gaseous ReI3⁻, sextet, anion of: rhenium triiodide
functional: ωB97M-V//ωB97X-D3(BJ)
electronic energy difference E(quartet) − E(sextet): 0.55 eV

gaseous FeOCl2⁻, sextet, anion of: dichlorooxoiron
functional: PBE0-D3(BJ)//ωB97X-D3(BJ)
remark: the quartet is spin-contaminated, so the true gap may differ much
electronic energy difference E(quartet) − E(sextet): 0.39 eV